Simulation summary

HSE06 run on germanium, Au_Ge defect, at the measured lattice, charge -2, spin 1/2, about Cs symmetry, nucleus: Ge with 3 Ge at 2.43 to 2.46 Å and 1 Au at 2.45 Å, with the most spin (remark: sensitive to the k-mesh; rough, as it's sensitive to the k-mesh; the isotropic part lacks core polarization) finished: ⁷³Ge Fermi contact hyperfine interaction = -93.9 MHz, anisotropic ⁷³Ge hyperfine coupling constant b (A∥ = a + 2b) = -10.1 MHz